DFT results

When Al on Ga's site near the interface of pseudomorphic Al0.25Ga0.75N on GaN(0001) (4.2 Å into the GaN from interface 2, the N face, (000-1), of GaN against Al0.25Ga0.75N, at a site bonded to 4 N) is calculated with TASK (remark: one site in one model; shallow levels aren't counted), the stable charge across the gap of GaN is 0.00 e. We ran HISS on a Si dangling bond (backed by three N) with Al in place of the Si near the interface of Si3N4 on the polar faces of GaN (1.0 Å into the amorphous Si3N4 from interface 2, the N face, (000-1), of GaN against Si3N4) (remark: one site in one model; shallow levels aren't counted) and found that its stable charge across the gap of GaN is 0.00 e. When Mg on Ga's site with added H near the interface of SiO2 on the polar faces of GaN (3.5 Å deep in GaN, interface 1, Ga-face (0001) GaN/SiO2) is calculated with HISS (remark: one site in one model; shallow levels aren't counted), the stable charge across the gap of GaN is 0.00 e.